First-principles data

r2SCAN gives As4CdGe2Zn in I-4, tetragonal a Vzz(As) of -17.99 10²¹ V/m², an As quadrupolar asymmetry parameter ηQ of 0.74, a ν_NQR(⁷⁵As) of 73.6 MHz and a nuclear quadrupole coupling constant (NQCC) of ⁷⁵As of 135.3 MHz.

r2SCAN predicts that AsCa in P-62m, hexagonal has a Vzz(As) of 34.76 10²¹ V/m², an As quadrupolar asymmetry parameter ηQ of 0.00, a ν_NQR(⁷⁵As) of 130.7 MHz and a nuclear quadrupole coupling constant (NQCC) of ⁷⁵As of 261.4 MHz.